Calculated properties

r2SCAN gives bcc Mo(100) roughened by 0.5 monolayer of its own atoms on random lattice sites and then with 3.8 Cl atoms per nm², deposited at random and annealed (mean of 2 samples, 159 Å² surface cell) (remark: the bare face reconstructs in this cell) a mean Mo-Cl bond length between added atoms and substrate of 2.53 Å.